DFT-PBEsol predicts that rhombohedral CoPt (11-20) (R3m) (4.0 Å thin film) has a N(E) within ~0.2 eV of EF of 1.431 states/eV per atom, a spin polarization near EF of -57.96 % and a maximum atom-resolved spin moment of 2.100 μB.
DFT-r2SCAN gives a (10-10) film of LiTl2TiCl6 (about 12 Å thick (on the ordered crystal's own axes), with I for the outermost Cl) an electron affinity χ of 4.2 eV.
DFT-r2SCAN gives the (110) surface of LaZn4 (Cmcm) (21.3 Å film) a theoretical band gap of 0.0 eV.
DFT-PBEsol gives tetragonal Pt4Pd3Sb (100) (I4/mmm) (7.9 Å thin film) a surface energy of 1.8 J/m^2.
r²SCAN+D3(BJ) predicts that tetragonal CaSc4Ga5 (110) (P4/mmm) (7.1 Å thin film) (remark: doubtful) has a N(E) within ~0.2 eV of EF of 0.758 states/eV per atom.
HSEsol predicts that Bi4Sb2Se4Te5 (Cm) has a theoretical band gap of 0.6 eV.
MACE-MPA-0 (machine-learned potential) gives orthorhombic ordered Hf5Mo0.5W0.5Cu2 (Cmmm) (remark: doubtful: it relaxed to a cell whose proportions differ from the given one's by over 8%) a bulk modulus B0 of 96 GPa.
OFR2 gives Lu substituting for Y (next to 2 As and 4 Se) in Y4AsSe3 (Pm-3m) (1 in 16) (remark: doubtful: it includes the strain energy of another functional's geometry) a substitutional energy of 0.4 eV.
DFT (LDA) gives orthorhombic YTeBr (Pmmn) a bulk modulus B0 of 30 GPa.
DFT (LDA) gives the (110) surface of MnBiO4 (I41/amd) (5.1 Å film) a magnetization M of 0.3 μB per atom.
PBEsol+DMFT predicts that orthorhombic GdTiO3 (100) (Pnma) (5.6 Å thin film) has a highest long-lived on-site d-electron moment in the paramagnetic (PM) phase of 0.798 μB and a largest instantaneous d-shell magnetic moment of 1.341 μB.
PET-OMAD-S (machine-learned potential) predicts that neutral C_{i} in cubic MoRh7 (Fm-3m) (Rh-rich case, periodic cell with 32 atoms) has a formation enthalpy of 1.2 eV.